DFT results

PBEsol run on HfMoSn2S8 (C2/m) (remark: without LO-TO splitting) finished: highest zone-center phonon = 337 cm-1
MACE-MPA-0 (machine-learned potential) run on HgSn4S5 (R-3m) (remark: without LO-TO splitting) finished: highest zone-center phonon = 217 cm-1